Simulation summary

crystal, space group, functional, "near-Fermi-level density of states (DOS, window half-width ≈ 0.2 eV) [states/eV per atom]", DOS spin polarization near E_F [%], maximum spin magnetic moment on a single atom [μ_B]
cubic Fe4Ga3Si, Im-3m, TASK, 0.886, -75.72, 2.384